Simulation summary

Na2NiCrF7 (Imma), -1.5% biaxial strain in the (001) plane, other dimensions held; r²SCAN; electron effective mass 2.48 m₀
Ca5MgTe5S (Cm), -0.75% biaxial strain in the (100) plane; HSE (remark: doubtful); electron effective mass 0.36 m₀
CSe<sub>2</sub> (P4<sub>2</sub>/mnm, No. 136), +1.5% shear strain between [110] and [001]; HSE06+D3; electron effective mass 1.23 m₀
C18H8N4O2 (C2/m); r2SCAN+D3(BJ)-ATM (remark: doubtful); electron effective mass 1.48 m₀
Ga4B3As7 (R3m); MS1; electron effective mass 0.17 m₀
bismuth tungsten oxide Bi<sub>2</sub>WO<sub>6</sub> (C2/m, No. 12), -3% uniaxial strain along [010]; GGA-PBEsol; electron effective mass 1.07 m₀
Sn<sub>3</sub>Si<sub>2</sub>GeN<sub>8</sub> (Cm, No. 8), at 10 GPa; GGA-PBEsol; electron effective mass 0.32 m₀
CsLiTeBr<sub>4</sub>Cl<sub>2</sub> (C2, No. 5); r²SCAN; electron effective mass 1.73 m₀